Calculated properties

HISS run on BaV2O6 [Pbam] finished: computed minimum direct energy gap = 4.305 eV
DFT (LDA) run on Ca2 Cd3 Mg1 Sb4 [Cm, no. 8] finished: atomic volume = 27 Å³/atom